{"compound": "single sulfur atom on a suspended graphene membrane with one six-membered ring removed and the 6 pore-rim atoms replaced by nitrogen", "method": "r2SCAN+rVV10", "remark": "barely checked against measurements", "energy relative to an adatom on the pristine sheet, at its deepest site [eV]": -1.21}
{"compound": "Mn/1T-SnS2 monolayer with one upper-face S monovacancy (one Mn atom, no substrate)", "method": "rev-vdW-DF2 on r2SCAN+rVV10 geometries", "remark": "the same calculation in r2SCAN+rVV10 missed its lab check; a lower state that displaces an atom of the sheet isn't counted", "energy at the most stable site relative to an adatom on the pristine sheet [eV]": -1.19}